An ordered monolayer of the carboxylic acid C13H10O2 (R-COOH → RCOO* + ½ H2, R = biphenyl-4-yl) on bare Ru(0001) (3.97 molecules per nm², 2 per cell) was studied in BEEF-vdW on rev-vdW-DF2 geometries (remark: not checked against measurements), where its reaction energy per molecule relative to the uncoated surface and gas-phase molecules (negative = favorable) equals -1.60 eV and its bare-surface work function Φ_0 equals 5.24 eV.